Calculated properties

Crystal & Symmetry & Case & Functional & Remark & Result \\
\hline
MgYPd2 & P4/mmm & - & HSEsol & without LO-TO splitting & highest zone-center phonon frequency 281 cm-1 \\
YCoF6 & R-3 & on the lattice of InCoF6 & r²SCAN & doubtful: the run may have ended in a false, metastable or unconverged electronic or spin state & density of states within about 0.2 eV of the Fermi level 0.676 states/eV per atom; spin polarisation near the Fermi level -100 % \\
ordered Ta$_{0.75}$Nb$_{0.25}$As & No. 5 & - & r²SCAN & - & highest zone-centre vibration of the computed cell 288.6 cm⁻¹; energy of mixing from TaAs and NbAs in the I41md structure -1.375 meV/atom \\
ZrCuAl$_5$ & No. 123 & - & PET-OMAD-S (machine-learned potential) & - & lowest optical phonon at the zone centre (negative if imaginary) 134.9 cm⁻¹ \\
Cs$_3$Ag$_2$I & No. 123 & - & PBEsol & - & elastic constant C33 15.38 GPa; elastic constant C44 7.55 GPa; Poisson's ratio (Hill average) 0.236; longitudinal speed of sound in a polycrystal 1.992 km/s; transverse speed of sound in a polycrystal 1.172 km/s; elastic Debye temperature 110.8 K \\
Na$_2$AgAsSe$_4$ & No. 82 & - & BEEF-vdW & - & hole mass (harmonic mean over directions) 1.643 m_e \\
RbScIn$_2$I$_6$ & No. 146 & - & PBEsol & without LO-TO splitting & highest zone-center phonon frequency 195 cm-1 \\
La$_2$Zr$_2$O$_5$Te$_2$ & No. 139 & - & r2SCAN+rVV10 & - & calculated band gap 1.2 eV \\
ordered In$_{0.25}$Al$_{0.75}$P & No. 25 & - & LDA & - & volume 21 Å³/atom \\
Sc$_2$Mn$_2$Ni$_3$Ru & No. 69 & - & PBEsol & - & longitudinal speed of sound in a polycrystal 5.597 km/s; transverse speed of sound in a polycrystal 2.848 km/s; elastic Debye temperature 397.9 K \\
HfPd6Zn & P4/mmm & +0.75% biaxial strain in the (001) plane & HISS & - & volume 15 Å³/atom \\
FrCdICl$_2$ & No. 123 & - & HSE06 & - & calculated band gap 1.8 eV \\
Pb3SnSe4 & R-3m & -3% biaxial strain in the (0001) plane & BEEF-vdW & - & energy relative to the unstrained cell 12.11 meV/atom; mean in-plane stress, positive in tension -2.171 GPa \\
W$_3$ZrTi$_2$N$_6$ & No. 123 & - & PBEsol+DMFT & - & largest lasting moment of a d shell in the paramagnet 0.079 μB; largest instantaneous moment of a d shell 1.441 μB; mass enhancement of the quasiparticles 1.047 \\
AgIn$_5$ & No. 123 & - & r2SCAN+SOC & - & density of states within about 0.2 eV of the Fermi level 0.407 states/eV per atom \\
LiAgPb2Br6 & R3 & on the lattice of LiAgPb2Cl6 & r²SCAN & - & lowest optical phonon at the zone centre (negative if imaginary) 39.39 cm⁻¹; mean electronic relative permittivity 4.962; long-wavelength refractive index (mean over directions) 2.228; birefringence (extraordinary less ordinary index) -0.084 \\